Calculated properties

[DFT (PBEsol)] layered perovskite Sr2RuO4 in I4/mmm, (001) surface, 19.0 Å film: work function = 2.50 eV
[hybrid DFT (HSE06)] Rh, slab model of the (0001) surface, t ≈ 13 Å, outermost Rh atoms replaced with Pd: work function = 5.02 eV
[r2SCAN+SOC] (101̄0) IrGa₂ surface in P6̄2m, d_slab = 18.4 Å: work function = 4.81 eV
[DFT (r2SCAN)] (101̄0) ScNb₂B₆ surface in P6/mmm, d_slab = 9.3 Å: work function = 4.90 eV
[HISS] (1 0 0) CoMnS₃ surface in P2₁/m, d_slab = 11.3 Å (remark: doubtful): work function = 6.10 eV
[r2SCAN+SOC] (1 0 0) Sc₄AsTe₃ surface in I4/mmm, d_slab = 11.4 Å: work function = 3.32 eV
[r2SCAN+rVV10] (1 1 0) Mg₄Pd₅Au surface in P4/mmm, d_slab = 4.5 Å: work function = 4.23 eV
[DFT-LDA] CrNi5 in P-62m, (10-10) surface, 14.7 Å film (remark: doubtful): work function = 4.56 eV
[DFT (PBEsol)] (1 0 0) LaBi₂Sb₂ surface in Cmcm, d_slab = 4.5 Å: work function = 3.63 eV
[DFT (PBEsol)] Ba2NiO4 in I4/mmm, (001) surface, 6.4 Å film: work function = 3.04 eV
[DFT (PBEsol)] (112̄0) TiCuAl₂ surface in R3̄m, d_slab = 7.1 Å: work function = 3.99 eV
[DFT (PBEsol)] (0 1 0) Pd₄CuSn surface in C2/m, d_slab = 4.3 Å: work function = 4.76 eV
[hybrid DFT (HSE06)] RuS, sheet (remark: doubtful): work function = 4.83 eV
[hybrid DFT (HSE06)] CaPtSn in P-62m, (10-10) surface, 6.4 Å film: work function = 2.66 eV
[DFT (PBEsol)] (1 1 0) MgNbOsGa surface in F4̄3m, d_slab = 19.9 Å: work function = 4.25 eV
[DFT (PBEsol)] CaPd₄In₂, slab model of the (100) surface, slab thickness of about 8 Å, indexed in the ordered cell, In atoms nearest the surface replaced with Ga: work function = 4.44 eV
[DFT (PBEsol)] (1 1 0) ScNiCu surface in I4mm, d_slab = 9.0 Å: work function = 3.78 eV
[DFT (r2SCAN)] (0 0 1) Ti₂NbSn surface in Cmcm, d_slab = 9.4 Å: work function = 4.33 eV
[r2SCAN+SOC] (1 0 1) RhAl₈ surface in I4/mmm, d_slab = 10.7 Å: work function = 4.27 eV
[MS-PBEl] (1 0 0) W₂B₃ surface in Imm2, d_slab = 12.1 Å: work function = 4.90 eV
[SG4] CoPt₃Se₈ in R3̄m, nanosheet, 1 monolayer: work function = 5.33 eV
[r2SCAN+rVV10] (101̄0) Pt₂NiAl₄ surface in R3̄m, d_slab = 3.6 Å: work function = 4.21 eV
[DFT-LDA] Cu2SiTe3 in Cc, (010) surface, 6.2 Å film: work function = 5.18 eV
[r2SCAN+D3(BJ)] Sc2AlN3 in P21/m, (100) surface, 16.0 Å film: work function = 3.53 eV